## MgYbCs₂As₂ (space group #115)
r2SCAN+rVV10 results
magnitude of the Mg quadrupole coupling constant: 5.11 MHz
frequency of the uppermost Mg NQR line: 1.53 MHz
Vzz(As): -11.3 ×10²¹ V/m²
asymmetry parameter of the electric field gradient at As: 0.70
magnitude of the As quadrupole coupling constant: 84.6 MHz
frequency of the uppermost As NQR line: 45.7 MHz

## C20H13ClS (space group P-1)
r2SCAN+rVV10 results
elastic tensor component C24: 1.0 GPa
elastic tensor component C25: 1.8 GPa
elastic tensor component C26: -2.4 GPa
elastic tensor component C34: -0.1 GPa
elastic tensor component C35: -5.0 GPa
elastic tensor component C36: 2.3 GPa